DFT results

At the ωB97M-V//ωB97X-D3(BJ) level, the gas-phase dissociation SnMe2Cl2 → SnMeCl2 + CH3 (remark: not checked against measurements) shows a bond dissociation energy at 0 K of 2.92 eV.
According to r²SCAN-D4//ωB97X-D3(BJ), the gas-phase bond fission of FeOCl yielding FeO + Cl (remark: not checked against measurements; the double hybrid and the other functionals disagree; a ground state's spin is unsure) has a bond dissociation energy at 0 K of 4.03 eV.